{"formula": "trigonal ClH2I3Lu2", "sg": "No. 156", "xc": "PET-OMat-S+D3(BJ) (machine-learned potential)", "lowest optical phonon frequency at Γ (imaginary shown as negative) [cm^-1]": 15.60}
{"formula": "trigonal GaInSeTe", "sg": "No. 156", "case": "-1.5% equibiaxial strain in (0001), other strain components zero", "xc": "MACE-MPA-0+D3(BJ) (machine-learned potential)", "lowest optical phonon frequency at Γ (imaginary shown as negative) [cm^-1]": 17.84}
{"formula": "monoclinic O6SnSr2Ti", "sg": "No. 12", "xc": "r2SCAN", "lowest optical phonon frequency at Γ (imaginary shown as negative) [cm^-1]": 50.54, "mean electronic dielectric constant ε_∞": 4.540, "zero-frequency electronic refractive index (directional average)": 2.131}
{"formula": "orthorhombic NiPd4", "sg": "No. 71", "xc": "MACE-MPA-0 (machine-learned potential)", "lowest optical phonon frequency at Γ (imaginary shown as negative) [cm^-1]": 73.18}
{"formula": "orthorhombic O6V2Zn", "sg": "No. 38", "case": "biaxial ε_∥ = -1%, (001) plane", "xc": "r2SCAN", "lowest optical phonon frequency at Γ (imaginary shown as negative) [cm^-1]": 45.88, "mean electronic dielectric constant ε_∞": 3.812, "zero-frequency electronic refractive index (directional average)": 1.952}
{"formula": "orthorhombic Cd3PbSe2Te2", "sg": "No. 38", "xc": "PET-MAD-S 1.6 (machine-learned potential)", "lowest optical phonon frequency at Γ (imaginary shown as negative) [cm^-1]": 20.89, "lattice thermal conductivity at 300 K, averaged over x, y and z [W m-1 K-1]": 1.254, "lattice thermal conductivity (κ_xx + κ_yy + κ_zz)/3 at 300 K with one isotope per element [W m-1 K-1]": 1.260}
{"formula": "orthorhombic BeMg2SeTe3Zn", "sg": "No. 38", "xc": "PET-MAD-S 1.6 (machine-learned potential)", "lowest optical phonon frequency at Γ (imaginary shown as negative) [cm^-1]": 50.96}
{"formula": "InAlTe3", "sg": "Cc", "xc": "PET-MAD-S 1.6 (machine-learned potential)", "lowest optical phonon frequency at Γ (imaginary shown as negative) [cm^-1]": 39.30}